Q: What does GGA-PBEsol give for diffusion of the interstitial N in bulk fluorite NiSi2 (remark: not checked against measurements)?
A: The migration activation energy is 0.35 eV.